DFT results

Within r²SCAN+U+rVV10, Na2TlCrBr6 in #146 is found to have an electron effective mass in the ab plane of 1.6 mₑ and a m_e* along c of 2.0 mₑ.
CsDyZnSe3 in #63 was studied in r²SCAN+rVV10, where its m_e*[100] equals 0.26 mₑ, its m_e* along c equals 1.3 mₑ and its electron effective mass m_e* along the b direction equals 2.2 mₑ.
Li2HfBr6 in #162 was studied in r²SCAN+rVV10, where its electron effective mass in the ab plane equals 2.3 mₑ and its m_e* along c equals 10 mₑ.
CeCuBr6 in #12 was studied in r²SCAN+rVV10, where its electron effective mass m_e* along the b direction equals 5.2 mₑ, its electron m* at 21° relative to [101] equals 5.9 mₑ and its electron m* at 20° relative to [10−1] equals 44 mₑ.
Within DFT (r2SCAN), Na2CaPbF8 in #47 is found to have a m_e*[100] of 0.93 mₑ, an electron effective mass m_e* along the b direction of 1.2 mₑ and a m_e* along c of 1.6 mₑ.
Cs2PtAs2S6 in #147 was studied in r²SCAN+rVV10, where its electron effective mass in the ab plane equals 0.68 mₑ and its m_e* along c equals 3.1 mₑ.
Li3CrH2O2 in Cmmm was studied in DFT (r2SCAN), where its m_e* along c equals 1.4 mₑ, its m_e*[100] equals 2.9 mₑ and its electron effective mass m_e* along the b direction equals 2.9 mₑ.
Within r²SCAN+rVV10, KCeAlS4 in #11 is found to have a m_e*[100] of 17 mₑ and an electron effective mass m_e* along the b direction of 36 mₑ.
Sr3GeH2 in #63 was studied in r²SCAN+rVV10, where its m_e* along c equals 0.13 mₑ, its m_e*[100] equals 0.62 mₑ and its electron effective mass m_e* along the b direction equals 0.66 mₑ.
Within r²SCAN+rVV10, C14H20N6O8S2Zn in #2 is found to have an electron effective mass along a direction 7° from [001] of 3.3 mₑ, a m_e* at 12° from the (010) plane normal of 14 mₑ and an electron effective mass at 11° from the a axis of 31 mₑ.
KSb(PO4)2 in #148 was studied in DFT (r2SCAN), where its electron effective mass in the ab plane equals 0.91 mₑ and its m_e* along c equals 1.5 mₑ.
Within r²SCAN+rVV10, CsSrCdBr5 in #15 is found to have a m_e* along [10−1] of 0.50 mₑ and a m_e* perpendicular to that axis of 0.44 mₑ.
CeCd2MnO6 in #14 was studied in r²SCAN+U, where its electron effective mass m_e* along the b direction equals 7.9 mₑ, its m_e*[100] equals 10 mₑ and its electron effective mass perpendicular to the ab plane equals 29 mₑ.
SnB5O7F3 in Cmc21 was studied in DFT (r2SCAN), where its electron effective mass m_e* along the b direction equals 1.6 mₑ, its m_e* along c equals 4.5 mₑ and its m_e*[100] equals 31 mₑ.
Within DFT (r2SCAN), Rb2Li2RhO4 in C2/m is found to have an electron effective mass m_e* along the b direction of 1.4 mₑ, an effective mass of conduction electrons along a direction inclined 8° to the reciprocal lattice vector a* of 1.7 mₑ and an electron effective mass along a direction 8° from [001] of 10 mₑ.
Within r²SCAN+rVV10, PuI2F in #160 is found to have an electron effective mass in the ab plane of 6.6 mₑ and a m_e* along c of 24 mₑ.
C19H16ClNO3 in P21 was studied in r²SCAN+rVV10, where its electron effective mass m_e* along the b direction equals 6.5 mₑ.
Within r²SCAN+rVV10, Cs2PbAt2Cl2 in #139 is found to have an electron effective mass in the ab plane of 0.29 mₑ and a m_e* along c of 2.2 mₑ.
RbPo in #55 was studied in r²SCAN+rVV10, where its m_e*[100] equals 0.37 mₑ, its electron effective mass m_e* along the b direction equals 0.72 mₑ and its m_e* along c equals 1.8 mₑ.
CuVO4 in #74 was studied in r²SCAN+rVV10, where its electron effective mass m_e* along the b direction equals 1.2 mₑ, its m_e*[100] equals 7.4 mₑ and its m_e* along c equals 48 mₑ.
Tl2PdI2Br4 in #12 was studied in r²SCAN+rVV10, where its electron effective mass perpendicular to the bc plane equals 0.23 mₑ, its electron effective mass m_e* along the b direction equals 0.95 mₑ and its m_e* along c equals 1.4 mₑ.
Within r²SCAN+rVV10, Ca4MgTe5 in #166 is found to have an electron effective mass in the ab plane of 0.39 mₑ and a m_e* along c of 0.46 mₑ.
RbLiUTe3 in Cmcm was studied in r²SCAN+rVV10, where its m_e* along c equals 3.6 mₑ, its m_e*[100] equals 6.1 mₑ and its electron effective mass m_e* along the b direction equals 8.0 mₑ.
KBiCl6 in #1 was studied in r²SCAN+rVV10, where its electron m* at 12° relative to [1−1−1] equals 2.7 mₑ, its electron m* at 17° relative to [110] equals 16 mₑ and its electron m* at 14° relative to [1−11] equals 30 mₑ.